Calculated properties

Task: estimate the transition-state theory on optB88-vdW//r²SCAN+rVV10 result for bis(ethylcyclopentadienyl)ruthenium adsorbed on a full inhibitor layer of aniline (bound by aniline → C6H6N* + ½ H2; 2.6 per nm²), less one molecule per cell, on bare molybdenum(110) (supercell area 1.54 nm², p_gas = 10 Pa) (remark: not checked against measurements; with estimated vibrations).
Answer: log10 θeq of the intact molecule at 250 °C, neglecting reactions -3.2

Q: What does ωB97M-V//r²SCAN+rVV10 give for the reaction Ga* + MoF6(g) → [1 Mo in Ga's place, with 3 F adsorbed]* + GaF3(g) at a top Ga atom (originally bonded to 3 O) on β-Ga2O3 (010), clean surface (lateral cell area of 1.37 nm²) (remark: not checked against measurements; the surface is metastable, as it has a lower form)?
A: The reaction energy for the conversion step is -4.32 eV.